[PET-MAD-S 1.6 (machine-learned potential)] Al2Nb2C3 (C2/m): G_VRH = 120.7 GPa, Young's modulus E in the Hill approximation = 299.1 GPa, ν_VRH = 0.239, aggregate compressional wave velocity V_P = 7.961 km s⁻¹, S-wave velocity of the polycrystalline material = 4.660 km s⁻¹, Debye temperature from elastic wave velocities = 676.2 K